DFT results

WMo (space group P4/nmm) / r²SCAN / ρλ figure of merit along the worst transport axis 8.74 ×10⁻¹⁶ Ω m²